Computed values

HSE06 run on monoclinic ZrO2, Tc on the Zr site (TcZr), charge +2, spin 1/2, about C1 symmetry, nucleus: O with 1 Tc at 1.97 Å and 3 Zr at 2.23 to 2.38 Å, 1.97 Å from the atom with the most spin finished: principal component of A(¹⁷O) with the smallest absolute value = 2.85 MHz, ¹⁷O principal hyperfine coupling constant (middle by magnitude) = 8.69 MHz, principal component of A(¹⁷O) with the largest absolute value = -14.2 MHz, core-polarization contribution to the ¹⁷O isotropic hyperfine coupling constant = 1.93 MHz
HSE06 run on monoclinic HfO2, vacancy–Nb complex (VO–NbHf), charge -2, spin 1/2, on the O site with 4 Hf at a mean 2.20 Å, about C1 symmetry, nucleus: O with 3 Hf at 2.12 to 2.15 Å and 1 Nb at 2.26 Å, 2.26 Å from the atom with the most spin finished: principal component of A(¹⁷O) with the smallest absolute value = 0.93 MHz, ¹⁷O principal hyperfine coupling constant (middle by magnitude) = 2.96 MHz, principal component of A(¹⁷O) with the largest absolute value = -9.53 MHz, core-polarization contribution to the ¹⁷O isotropic hyperfine coupling constant = 1.69 MHz
HSE06 run on cubic Y2O3, Ca on the Y site (CaY), charge 0, spin 1/2, on the Y site with 6 O at a mean 2.28 Å, about C1 symmetry, nucleus: O with 4 Y at 2.27 to 2.35 Å, 2.82 Å from the atom with the most spin (remark: a lower, rearranged state exists) finished: principal component of A(¹⁷O) with the smallest absolute value = 3.36 MHz, ¹⁷O principal hyperfine coupling constant (middle by magnitude) = 3.45 MHz, principal component of A(¹⁷O) with the largest absolute value = -34.0 MHz, core-polarization contribution to the ¹⁷O isotropic hyperfine coupling constant = 10.6 MHz
HSE06 run on MgO (Fm-3m), Nb on Mg's site, charge +2, spin 1/2, about D4h symmetry, nucleus: O with 1 Nb at 2.09 Å and 5 Mg at 2.15 to 2.17 Å, 2.09 Å from the atom with the most spin, mean of 4 alike finished: principal component of A(¹⁷O) with the smallest absolute value = 6.01 MHz, ¹⁷O principal hyperfine coupling constant (middle by magnitude) = 6.63 MHz, principal component of A(¹⁷O) with the largest absolute value = -17.1 MHz, core-polarization contribution to the ¹⁷O isotropic hyperfine coupling constant = 4.74 MHz